DFT results

a freestanding ZrO2 thin film with (111) surfaces and 5 cation layers derived from the cubic P-43m structure (at +1.5% biaxial strain, bare, held to its symmetry) was studied in r²SCAN on r²SCAN+rVV10 geometries (remark: not checked against measurements), where its E_rel of the parent bulk at equal strain (ref. unstrained bulk m-phase, P21/c) equals 120.9 meV per cation.
Within LDA on r²SCAN+rVV10 geometries, a vacuum-separated HfO2 (010) slab containing 6 cation planes and constructed from the non-centrosymmetric orthorhombic structure (space group Pca2_1) (polar axis c, at +3% biaxial strain, bare) (remark: not checked against measurements) is found to have an E_rel of the parent bulk at equal strain (ref. unstrained bulk m-phase, P21/c) of 159.2 meV per cation.